With r²SCAN with HSE06 band edges, we obtain for O vacancy in ZrOS (P213) (remark: further charges may be stable) a transition level ε(2+/+) measured from the VBM of 1.70 eV, a transition level ε(2+/+) measured down from the CBM of 1.84 eV, a transition level ε(+/0) measured from the VBM of 2.26 eV and a transition level ε(+/0) measured down from the CBM of 1.28 eV.

With r²SCAN, we obtain for a (100)-oriented surface of Cr2IrB2 (#58) (outermost layer Cr, subsurface IrB2) a work function Φ of 4.82 eV.

With r²SCAN with HSE06 band edges, we obtain for N on the O site in BaZn2Si2O7 (#63) (at (0.19, 0.97, 0.25), Wyckoff 8g, synthesis conditions most conducive to this defect) a formation energy (E_F = E_g/2) of 2.20 eV.

With r²SCAN with HSE06 band edges, we obtain for N on the O site in BiSc(BO3)2 (#148) (in the growth environment that most promotes this defect) a formation energy (E_F = E_g/2) of 2.56 eV.

With r²SCAN, we obtain for the (101) surface of Li2Sr3 (P42/mnm) (ending in Li over Sr) a change in distance of the outermost Li atoms from the slab midplane on relaxation of -0.17 angstrom.

Calculations on a (100)-oriented surface of Ti2VO5 (#15) (outermost layer O, subsurface Ti, from the bulk band edges) with r²SCAN+U yield an electron affinity (EA) of 3.96 eV.

With r²SCAN, we obtain for a random solid solution of BaZr0.476Ti0.524O3 (#221) a mixing energy per atom (ΔE_mix) of 1.9 meV per atom, a mixing enthalpy interaction parameter of 0.039 eV per shared site, a ρ_calc of 6.09 g/cm³ and a relative volume of mixing ΔV_mix/V_Vegard of 0.9 %.

Calculations on interstitial H in maricite-type AgMgVO4 with r²SCAN with HSE06 band edges yield an unpaired electron number in the q = +1 state of 0.00, an unpaired electron number in the q = 0 state of 1 and an unpaired electron number in the q = -1 state of 0.00.

Calculations on S on Cl's site in AcCl3 (P63/m) (in the growth that favours it most) with r²SCAN+rVV10 with HSE06 band edges yield a formation energy (charge +3, Fermi level at VBM) of -2.22 eV, a formation energy (charge +2, Fermi level at VBM) of -1.09 eV, a formation energy (charge +1, Fermi level at VBM) of -0.32 eV, a formation energy (charge 0, Fermi level at VBM) of 1.41 eV and a formation energy (charge -1, Fermi level at VBM) of 3.96 eV.

Calculations on the (11-20) surface of PrMgPt (P-62m) (ending in half a plane of Mg over 2 Mg) with r²SCAN yield a work function Φ of 3.32 eV.

Calculations on a (10-1)-oriented surface of Sr2YbTaO6 (#14) (outermost layer O, subsurface O and O) with r²SCAN yield an energy of filled surface states above the top of the valence band of 0.20 eV and a scalar surface stress ½ Tr f (positive if tensile) of 1.3 N/m.

Calculations on a dilute Zr impurity in Ca2Pd5Cu2In (#127) with r²SCAN (remark: it replaces Ca; with a chemical potential of -1.31 eV for the replaced atom) yield a solution enthalpy referenced to the pure solute element of -1.02 eV.